Computed values

1. Zn₃Cu₂ (No. 164): rSCAN DOS within ~0.2 eV of EF 0.339 states/eV per atom